Calculated properties

At the PBEsol on HSE06 geometries level, Pb on Al's site in alpha-Al2O3 in R-3c (charge 0, spin 1/2, about C3 symmetry, nucleus: Al with 6 O at 1.83 to 2.01 Å, 3.37 Å from the atom with the most spin, mean of 3 alike) (remark: the isotropic part lacks core polarization) shows a ²⁷Al isotropic hyperfine coupling constant of -2.88 MHz and a ²⁷Al dipolar hyperfine coupling b (A_∥ = a_iso + 2b) of 0.43 MHz.
At the r2SCAN on HSE06 geometries level, a zinc atom occupying an aluminum lattice site next to a hafnium atom occupying an aluminum lattice site (Zn_Al–Hf_Al) in Al1 N1 (charge +1, spin 1/2, about Cs symmetry, nucleus: Al with 4 N at 1.87 to 1.90 Å, 1.9 Å from the atom with the most spin, mean of 2 alike) (remark: the isotropic part lacks core polarization) shows a ²⁷Al isotropic hyperfine coupling constant of -21.2 MHz and a ²⁷Al dipolar hyperfine coupling b (A_∥ = a_iso + 2b) of 0.67 MHz.
At the DD-PBE0 on HSE06 geometries level, an yttrium atom occupying a titanium lattice site next to an aluminum atom occupying a titanium lattice site (Y_Ti–Al_Ti) in anatase TiO2 in I4_1/amd (charge -1, spin 1/2, about Cs symmetry, nucleus: Al with 6 O at 1.85 to 2.03 Å, part of the defect, 2.03 Å from the atom with the most spin) (remark: this charge is never the stable one; the isotropic part lacks core polarization) shows a ²⁷Al isotropic hyperfine coupling constant of -13.0 MHz and a ²⁷Al dipolar hyperfine coupling b (A_∥ = a_iso + 2b) of 0.97 MHz.
According to PBEsol on HSE06 geometries, an aluminum atom occupying a zirconium lattice site next to an aluminum atom occupying a zirconium lattice site (Al_Zr–Al_Zr) in baddeleyite (ZrO2) (charge -1, spin 1/2, about C1 symmetry, nucleus: Al with 6 O at 1.88 to 2.01 Å, part of the defect, 1.92 Å from the atom with the most spin) (remark: this charge is never the stable one; the isotropic part lacks core polarization) has a ²⁷Al isotropic hyperfine coupling constant of -19.0 MHz and a ²⁷Al dipolar hyperfine coupling b (A_∥ = a_iso + 2b) of 0.82 MHz.
At the PBEsol on HSE06 geometries level, a scandium atom occupying a hafnium lattice site next to an aluminum atom occupying a zirconium lattice site (Sc_Hf–Al_Zr) in ordered Hf0.5Zr0.5O2 in Pc (polar orthorhombic phase, Hf and Zr in alternate (001) planes, charge -1, spin 1/2, about C1 symmetry, nucleus: Al with 6 O at 1.92 to 2.00 Å, part of the defect, 1.94 Å from the atom with the most spin) (remark: this charge is never the stable one; the isotropic part lacks core polarization) shows a ²⁷Al isotropic hyperfine coupling constant of -23.7 MHz and a ²⁷Al dipolar hyperfine coupling b (A_∥ = a_iso + 2b) of 0.78 MHz.
At the DFT-HSE06 level, Al on Ge's site in alpha-quartz GeO2 in P3121 (charge +1, spin 1, about C2 symmetry, nucleus: Al with 4 O at 1.68 to 1.84 Å, part of the defect, 1.84 Å from the atom with the most spin) (remark: the isotropic part lacks core polarization) shows a ²⁷Al isotropic hyperfine coupling constant of -24.8 MHz and a ²⁷Al dipolar hyperfine coupling b (A_∥ = a_iso + 2b) of -0.81 MHz.
At the r2SCAN on HSE06 geometries level, a tantalum atom occupying a hafnium lattice site next to an aluminum atom occupying a hafnium lattice site (Ta_Hf–Al_Hf) in o-HfO2 in Pca2_1 (charge +1, spin 1/2, about C1 symmetry, nucleus: Al with 6 O at 1.91 to 1.99 Å, part of the defect, 1.95 Å from the atom with the most spin) (remark: the electron may be partly the host's own; the isotropic part lacks core polarization) shows a ²⁷Al isotropic hyperfine coupling constant of -25.2 MHz and a ²⁷Al dipolar hyperfine coupling b (A_∥ = a_iso + 2b) of 0.70 MHz.